First-principles data

Crystal	Space group	Case	Theory	Remark	Result
elementary step cyclo[CH(SiCl<sub>3</sub>)CHCHCHCH]* → cyclo[CH(SiCl<sub>2</sub>)CHCHCHCH]* + Cl* on the Co/Si-terminated CoSi<sub>2</sub>(110) surface	-	-	rev-vdW-DF2	this method missed its lab check	activation energy (E<sub>a</sub>) relative to the adsorbed reactant state 0.76 eV; apparent activation energy relative to the gas-phase reactant -0.80 eV
GaN(0001), with three F for every four top Ga atoms	-	reaction Ga(CH3)* + F* + Al(CH3)3(g) → Ga(CH3)2* + AlF(CH3)2(g) at a top Ga atom (originally bonded to 3 N and 3 F), in-plane supercell area: 1.40 nm2	r²SCAN+rVV10	not checked against measurements; a state may be metastable; the polar slab has an unscreened field	energy of reaction for ligand uptake 1.34 eV
H<sub>3</sub>O⁺-mediated hydrolysis of the Si–O bond of Si(OH)<sub>3</sub>-OH in water	-	3 extra explicit H2O, [etchant] = 1 M, associative pathway	PBE0-D3(BJ)/SMD//B3LYP-D4	this method missed its lab check; the change with temperature is unreliable; probably too high, as the hydronium must stay beside the bond	common logarithm of the transition-state theory (TST) rate per bond per second in 1 molar etchant at 80 °C 1.3; common logarithm of the transition-state theory (TST) rate per bond per second in 1 molar etchant at 160 °C 1.8
gas-phase reaction MoOF4 + Si(OH)(OSiH3)3 → MoO(OSi(OSiH3)3)F3 + HF	-	second reactant: a molecular model of a lone silanol; surface modeled: silica	transition-state theory with Eckart tunneling on PW6B95-D3(BJ)//ωB97X-D3(BJ)	not checked against measurements	log₁₀[k<sub>∞</sub>(100 °C)/(cm³ molec⁻¹ s⁻¹)] -17.5; log₁₀[k<sub>∞</sub>(200 °C)/(cm³ molec⁻¹ s⁻¹)] -17.3; log₁₀[k<sub>∞</sub>(300 °C)/(cm³ molec⁻¹ s⁻¹)] -17.2; log₁₀[k<sub>∞</sub>(400 °C)/(cm³ molec⁻¹ s⁻¹)] -17.0
rutile GeO2	P42/mnm	Al on Ge's site next to a vacancy of O, charge -1	r2SCAN	the vacancy's electrons may be shared out unevenly	Bader partial charge q on one oxygen atom lying 3.6 Å from the defect center -1.28 e
V_O-2H complex in a-InGaZnO with In:Ga:Zn = 3:1:1	-	n-type limit (E<sub>F</sub> at the CBM), references ½O<sub>2</sub> and ½H<sub>2</sub>	r2SCAN	a learned potential made the glass; not checked against measurements	standard deviation of the defect formation energy across sites (q = +2) 0.60 eV; standard deviation of the defect formation energy across sites (q = 0) 0.60 eV
a-InGaZnO<sub>4</sub> (low density, 4.75 g/cc)	-	Zn atom (bonded to 5 O; 2.13 Å from the defect) at an O vacancy (charge +2; the missing O was bonded to 1 In, 1 Ga and 2 Zn; nearest metals Zn at 2.0 Å, Ga at 2.1 Å, Zn at 2.1 Å, In at 2.9 Å and Zn at 3.1 Å)	LAK on r²SCAN geometries	such values missed their lab check; a learned potential made the glass	QCC C_Q for Zn-67 -25.1 MHz
beta-Ga<sub>2</sub>O<sub>3</sub>	C2/m	Li<sub>i</sub> center, charge +1, atom: Ga with 6 O at 1.88 to 2.13 Å and 1 Li at 2.30 Å, 2.3 Å from the defect	HSE06 ΔSCF on r²SCAN geometries	such values missed their lab check, which had only other elements	Ga 2p XPS chemical shift vs. the equivalent site in the defect-free crystal 0.65 eV; Ga 2p core-level binding energy shift relative to the average over Ga sites in the perfect crystal 0.60 eV
dissociative electron ionisation of an isolated SiCl<sub>3</sub>(NH<sub>3</sub>) molecule into SiCl<sub>3</sub>⁺, neutral NH<sub>3</sub> and 2 outgoing electrons	-	-	PBE0-D3(BJ)//ωB97X-D3(BJ)	not checked against measurements	thermodynamic threshold energy at 0 K 8.31 eV
dissociative electron attachment to gas-phase HfOBr yielding HfBr⁻ + O	-	-	B2GP-PLYP-D3(BJ)//ωB97X-D3(BJ)	not checked against measurements	thermodynamic threshold energy at 0 K 7.15 eV
gas-phase reaction Ru(CO)4(py) → Ru(CO)3(py) + CO	-	py: pyridine	PBE0-D3(BJ)	this method missed its lab check	bond strength as the dissociation enthalpy at T = 298 K 122.8 kJ mol⁻¹; entropy of reaction at 298 K and 1 bar 150 J/(mol K)
Ti(OMe)4 adsorbed on hydroxylated α-Al2O3(0001), with 15.3 bridging OH per nm²	-	molecularly adsorbed at 0.73 per nm²	r²SCAN+rVV10	-	surface deformation energy 0.39 eV; molecular deformation energy on adsorption 0.68 eV; interaction energy between the deformed adsorbate and the deformed surface -2.48 eV; E<sub>c</sub>^nl contribution to E<sub>ads</sub> -0.57 eV
Ru(dmbd)(CO)3 adsorbed on Ru(10-11)	-	dmbd: 2,3-dimethylbutadiene	rev-vdW-DF2	some starts fell apart, so it may be short-lived	longest intra-adsorbate Ru-C bond length 2.24 angstrom; longest intra-adsorbate C-O bond length 1.31 angstrom
gas-phase reaction Hf(iBu)(OMe)3 → Hf(OMe)3 + iBu	-	-	a collision-limit estimate on r²SCAN-D4//PBE0-D3(BJ)	not checked against measurements	log10 k<sub>∞</sub> (s⁻¹), upper bound, 200 °C -9.0; log10 k<sub>∞</sub> (s⁻¹), upper bound, 300 °C -3.6; log10 k<sub>∞</sub> (s⁻¹), upper bound, 400 °C 0.2
amorphous TiO2 with 4.1 OH per nm²	-	HfCl4 adsorbed on a full inhibitor layer of aniline (bound by aniline + OH* → C6H6N* + H2O; 2.7 per nm²), 1.46 nm² cell, gas at 10 Pa	transition-state theory on r²SCAN+rVV10	not checked against measurements; one patch of a glass that a learned potential made; with estimated vibrations	lg θ<sub>eq</sub> for molecular adsorption at 250 °C, with no reactions considered 0.0
the reaction Mo(N(CH3)2)(NH)* + H* → Mo(NH)* + HN(CH3)2* on Mo/N-terminated β-Mo2N(001)	-	-	rev-vdW-DF2	the saddle is only one stage's, and another may be higher; a much lower path may exist; DFT didn't follow the whole path	Mo-N separation at the saddle point for the dissociating bond 2.05 angstrom; N–H distance in the transition state, forming bond 1.62 angstrom; transition-state imaginary-mode wavenumber with immobile slab atoms, sign dropped 193 cm⁻¹; Bader charge on the adsorbate in the transition state (net) -0.13 e; ΔE<sub>ZPE</sub>‡ for the forward reaction 0.05 eV
F⁻-induced Nb–N scission under aqueous conditions in the NbO(OH)2-NHNbO(OH)2 cluster model of an oxidized niobium nitride surface	-	3 further explicit waters, etchant at 1 mol/L, a path on which the metal first binds the new group	r²SCAN-D4/SMD//B3LYP-D4	this method missed its lab check; the vibrations don't confirm a saddle; includes the metal's uptake of water; the metal may hold too few waters; forms with a further bridge, which can be much lower, were left out	ΔG(isolated reactants → transition state 2) for cleavage of the Nb–N bond at 25 °C -55.1 kJ mol⁻¹
monoclinic (P21/c) HfO2 with La on 18.8% of the cation sites and compensating vacancies on 4.69% of the O sites	-	stress-free, one quasi-random Hf26La6O61 cell	r²SCAN+rVV10	not checked against measurements	mean high-frequency relative permittivity 4.48
an isolated pair of neutral S and Hf atoms	-	lowest electronic state found, head-on collision, by centre-of-mass energy	scalar-relativistic PBE0	not checked against measurements; lacks spin-orbit coupling, which matters here	turning-point distance for a collision energy of 1 eV 1.657 angstrom; turning-point distance for a collision energy of 3 eV 1.612 angstrom; turning-point distance for a collision energy of 10 eV 1.496 angstrom; turning-point distance for a collision energy of 30 eV 1.313 angstrom; turning-point distance for a collision energy of 100 eV 1.045 angstrom; turning-point distance for a collision energy of 300 eV 0.809 angstrom
Ge-substituted Pca2₁ Hf<sub>0.5</sub>Zr<sub>0.5</sub>O<sub>2</sub>, 6.25% of cation sites	-	(001) film, 0% biaxial strain, Hf<sub>15</sub>Zr<sub>15</sub>Ge<sub>2</sub>O<sub>64</sub> SQS cell, single domain, axis 1 = long axis, axis 3 ∥ P (fluorite reference)	r²SCAN+rVV10	not checked against measurements	d<sub>33</sub>,f along the film normal -4.55 pm/V
a-InGaZnO (In:Ga:Zn = 3:2:1)	-	O atom (bonded to 1 In, 1 Ga and 2 Zn at 2.04 to 2.24 Å), melt-quench model no. 2, without defects	r2SCAN	such values missed their lab check; a learned potential made the glass	C_Q(¹⁷O) -1.13 MHz; asymmetry η<sub>Q</sub> of the quadrupole coupling tensor 0.61
a-InGaZnO (In:Ga:Zn = 1:4:1)	-	O atom (bonded to 1 In and 2 Ga; 3.69 Å from the defect) at interstitial H (charge -1; as a hydroxyl; nearest metals Ga at 2.4 Å, Ga at 2.5 Å, Ga at 2.9 Å, In at 3.1 Å and Ga at 3.3 Å)	r2SCAN	such values missed their lab check; a learned potential made the glass; metals trap two of the electrons, and in HSE06 such forms are almost never as stable as charge +1	C_Q(¹⁷O) 5.38 MHz; asymmetry η<sub>Q</sub> of the quadrupole coupling tensor 0.21
Br<sub>2</sub>-induced oxidation in water of the Ga–Sb linkage in a GaCl<sub>2</sub>(H<sub>2</sub>O)–SbH<sub>2</sub> cluster representing GaSb	-	stepwise oxidation mechanism, 3 additional explicit waters, etchant concentration 1 mol/L	PBE0-D3(BJ)/SMD//B3LYP-D4	this method missed its lab check; no saddle was found, so a constrained structure stands in for it; in ωB97M-V/SMD it lies below a neighboring minimum, so is no barrier from that side; includes the metal's uptake of water; the metal may hold too few waters	Gibbs energy of the first transition state relative to the separated reactants (Sb-Br forms and Br-Br breaks, 25 °C) 3.5 kJ/mol
a-SiO<sub>2</sub> with OH coverage of 4.1 nm⁻²	-	C atom (in C12H14Hf; bonded to 3 H and C; one of 2 alike) of the adsorbed product of the step O-H* + O-Hf(MeCp)2(OMe)* → (O)2Hf(MeCp)2* + MeOH (earlier: Hf(MeCp)2Me(OMe) binds at O-H and loses Me as CH4), adsorbate coverage of 0.69 per nm²	r²SCAN ΔSCF on r²SCAN+rVV10 geometries	its lab check passed, but had no case like this; one small patch, and a learned potential made the glass; the surface is metastable, as it has a lower form; the product may have lower forms	C 1s XPS binding energy referred to the vacuum level of the surface before adsorption and calibrated to a single measured peak 290.67 eV
Rh(CH<sub>2</sub>CHCH<sub>2</sub>)* + O* -> Rh* + CH<sub>2</sub>CH(CH<sub>2</sub>)O* on rhodium(211)	-	-	r²SCAN+rVV10//rev-vdW-DF2	the same calculation in rev-vdW-DF2 missed its lab check; the slab's lower magnetic state isn't used	activation energy relative to the separately adsorbed reactants 2.02 eV
MoSi<sub>2</sub>N<sub>4</sub>/MoSi<sub>2</sub>N<sub>4</sub> bilayer at 0° twist in AbBcBbA BcCaCcB registry	-	stacking order: bottom → top, anions: uppercase	rev-vdW-DF2 with spin-orbit coupling	not checked against measurements	electrostatic potential offset Δφ of the upper layer relative to the lower (averaged over atomic positions) 132.3 mV
the gas-phase dissociation BH3(CO) → BH2(CO) + H	-	-	CCSD(T)//ωB97X-D3(BJ)	not checked against measurements	0 K bond dissociation energy 3.34 eV
rutile-type TiO<sub>2</sub> with 2 substitutional Er on the Ti sublattice and 1 vacancy on the O sublattice per 8-formula-unit cell	-	lowest-energy config. found, stress = 0, s.g. Imm2	DD-PBE0 on r²SCAN+rVV10 geometries	not checked against measurements; 4f levels left out	calculated bandgap energy 4.22 eV
the reactant complex of the gas-phase protolysis Rh(C2H4)2Cp + HCOOH → Rh(C2H4)2(HCOO) + CpH	-	singlet	ωB97X-D3(BJ)	-	S<sub>rel</sub> (298 K, 1 bar, separated reactants as zero) -166.7 J/(mol K); net Hirshfeld charge on the first reactant moiety 0.06 e
β-Si<sub>3</sub>N<sub>4</sub>	-	Ge<sub>N</sub> center, charge -2, spin 1/2, on the N site with 3 Si at a mean 1.74 Å, about Cs symmetry, nucleus: Ge with 3 Si at 2.19 to 2.22 Å, part of the defect, 2.19 Å from the atom with the most spin	r²SCAN on HSE06 geometries	this charge is never the stable one	e²qQ/h of ⁷³Ge 51.0 MHz; net unpaired spin inside the atomic Voronoi polyhedron 0.002 electrons
the gas-phase dissociation AlCl(OH) → AlCl + OH	-	-	PBE0-D3(BJ)//ωB97X-D3(BJ)	not checked against measurements	0 K bond dissociation energy 3.40 eV
OH/H-terminated Si(100)-(2×1) (one of each per dimer, all OH on the same side of the dimer row)	-	reaction O-[C3H9Si]* + MoO2Cl2 → O-MoOCl2(O[C3H9Si])* at a full inhibitor layer of (dimethylamino)trimethylsilane (bound by SiMe3(NMe2) + H* → SiC3H9* + C2H7N; 3.4 per nm²), 1.18 nm² periodic slab model	r²SCAN+rVV10	not checked against measurements	transition-state level, with the zero of energy at the separated reactants 2.01 eV; activation energy E<sub>a</sub> referenced to the adsorbed state 2.35 eV; adsorbed-product state energy with respect to the isolated reactants 0.43 eV